| Formula | Symmetry | Case | Theory | Remark | Activation barrier Ea for dissociative adsorption of H2O(g) calculated with the r2SCAN functional [eV] |
|---|---|---|---|---|---|
| intermetallic Fe7Ni | Im-3m, #229 | (100) slab | DFT-r2SCAN | on the Fe3Ni side of (100), with the saddle 0.16 eV below the gas | 0.00 |
| Sc3AsTe2 | C2/m | (10-1) surface | DFT-r2SCAN | on (10−1), with the saddle 0.01 eV below the gas | 0.00 |
| titanium tantalum molybdenum boride Ti3Ta2MoB4 | Amm2, #38 | (100) slab | DFT-r2SCAN | on the TiTa2Mo side of (100), with the saddle 1.00 eV below the gas | 0.00 |
| intermetallic UNi4Pt | F-43m, #216 | (111) slab | DFT-r2SCAN | on the Pt side of (111), with the saddle 0.36 eV below the gas | 0.00 |